CsRbRe2N4F4 (space group C2)
functional: revTPSS
remark: doubtful: it includes the strain energy of another functional's geometry
mixing energy relative to CsReN2F2 and RbReN2F2 in the C2/c structure: 2.243 meV per atom